{"compound": "porous low-k organosilicate glass (SiCOH) with two methyl groups per three Si atoms (simulated as Si27C18O45H54)", "system": "one He atom, at the bottleneck of one simulation cell, centered 2.55 Å from the nearest atom of the unperturbed glass, shortest guest–host contact He···H 2.63 Å", "method": "PBE0-D3(BJ) on r²SCAN+rVV10 geometries", "remark": "not checked against measurements; the glass is a bond-switching model", "permeation activation energy E_P (maximum along the most favorable pathway through the glass, measured from the free gas) [eV]": -0.02, "activation energy for diffusion, from the most stable site to the top of the easiest path through the glass [eV]": 0.01}
{"compound": "amorphous SiO2 of ordinary density, built by bond switching", "system": "one N2 molecule, at one cell's bottleneck, in a ring of 7 Si and 7 O atoms, centred 2.38 Å from the nearest atom of the undisturbed glass, closest contact N to O 2.53 Å", "method": "rev-vdW-DF2 on r²SCAN+rVV10 geometries", "remark": "the same calculation in r2SCAN+rVV10 missed its lab check on average over such films; the glass is a bond-switching model", "permeation activation energy E_P (maximum along the most favorable pathway through the glass, measured from the free gas) [eV]": 0.85, "activation energy for diffusion, from the most stable site to the top of the easiest path through the glass [eV]": 1.02}